Simulation summary

Within r2SCAN, Pm2SiO4Se (Pbcm) (remark: 4f moments left out) is found to have a net magnetic moment μ of 0.00 μB/atom.